Calculated properties

compound & functional & result \\
\hline
boron-doped silicon with a dopant concentration of 10^19.1 cm⁻³, grown at 1060 °C under a hydrogen partial pressure of 10^−2.5 bar and subsequently annealed at 400 °C & VASP (PBEsol with hybrid band edges) & log10 of the free hole concentration p in cm⁻³ 19.10; log10 of the compensating charge concentration in cm⁻³ 12.01; log₁₀ solid solubility (cm⁻³) 19.71; dopant chemical potential relative to saturation -0.274 eV \\
Ge, doped with 10^20 cm⁻³ Ga, grown at 700 °C & VASP (PBEsol with hybrid band edges) & log10 of the free hole concentration p in cm⁻³ 20.00; log10 of the compensating charge concentration in cm⁻³ 12.42; log₁₀ solid solubility (cm⁻³) 20.49; dopant chemical potential relative to saturation -0.297 eV \\
Be-doped GaAs (10^20 cm⁻³) grown at 400 °C with an anion share of 0.65 & VASP (PBEsol with hybrid band edges) & log10 of the free hole concentration p in cm⁻³ 19.62; acceptor depth 0.0202 eV; dopant chemical potential relative to saturation 0.138 eV \\
aluminum-doped 4H-SiC with a doping concentration of 10^20.2 cm⁻³, grown at 2000 °C and anion share 1 & our DFT code (r2SCAN) & log10 of the free hole concentration p in cm⁻³ 19.77; acceptor depth 0.160 eV; log10 of the compensating charge concentration in cm⁻³ 15.68; dopant chemical potential relative to saturation -0.281 eV \\